Formula & Case & Functional & Remark & Result \\
\hline
Cu atom inserted into amorphous SnO2 & q = +1 e, averaged over the simulation cells & r²SCAN+rVV10 on r²SCAN geometries & not checked against measurements; a learned potential made the glass; charge or spin leaves the guest in some cells; an electronic state is unsure; may be too low, as a lower state was found & barrier to migrate 10 Å from its lowest site 2.46 eV \\
Ru_4 on NH-terminated TiN(111), NH filling every site of the next N layer & non-reacted adsorption configuration & GGA-PBEsol & the same calculation in r2SCAN+rVV10 missed its lab check; rests on an intact structure that is metastable against reacting with the surface; an idealized termination; the flat form isn't level & energy of the heaped or upright form less the flat-lying form -1.76 eV \\
HCl adsorbed on fluorinated bixbyite Y2O3(111) with 9.3 F per nm² & not dissociated, surface concentration 0.52E14 cm-2 & r²SCAN+rVV10 & one of several forms of this termination; at best metastable, as a reacted form is lower in r2SCAN+rVV10; a bond of the surface opens & shortest bond from adsorbate Cl to surface Y 2.89 Å; shortest hydrogen bond (Cl-H···F, from the adsorbate's H to the acceptor) 1.21 Å; largest change in Cl-H bond length on adsorption 0.190 Å \\
bare Co(0001) slab & Cl atom (in Cl2Si; bonded to Si, and to Co of the surface) of reacted Si2Cl6 (split into Cl3Si2 (on Co) and 3 × Cl (on Co)), areal coverage of 1.19 per square nanometer & PBEsol ΔSCF on r²SCAN+rVV10 geometries & its lab check passed, but had no case like this; other products may be lower & core-level Cl 2p3/2 binding energy (from the Fermi level, calibrated to one measured line) 198.93 eV \\
bond scission in SiH2F* yielding SiH2* + F* on hexagonal MoSi2(10-11) terminated by Si atoms & - & rev-vdW-DF2 & this method missed its lab check; the surface itself rearranges; a pose with a barely broken bond is lower; further bonds break past the saddle & activation barrier from the adsorbed reactant 0.05 eV \\
polar orthorhombic (Pca21) Hf0.5Zr0.5O2 with Ce on 6.25% of the cation sites & (111) film at +2% biaxial strain, one quasi-random Hf15Zr15Ce2O64 cell, uniform polarization reversal with oxygen crossing the cation planes, through Pbcm & r²SCAN & not checked against measurements & switching barrier 171.9 meV per formula unit; energy of the reversed state relative to the start, with the dopants left in place -6.6 meV per formula unit; spontaneous polarization (half the charge switched along c) 74.1 μC/cm² \\
gas-phase dissociative electron attachment e⁻ + SbMe2(iPr) → SbMe2 + iPr⁻ & - & PBE0-D3(BJ)//ωB97X-D3(BJ) & not checked against measurements & thermochemical threshold energy at 0 K 2.55 eV \\
one Hf atom on a free-standing pristine WSe2 monolayer with the trigonal prismatic 1H structure & at the site with the largest binding energy & r²SCAN+rVV10 & a lower state that displaces an atom of the sheet isn't counted & distance from the sheet's mid-plane 0.00 Å; Bader charge of Hf 1.63 e; Hirshfeld moment of Hf 0.00 μB; net spin moment 0 μB; shortest Hf-Se distance 2.50 Å; shortest Hf-W distance 2.51 Å \\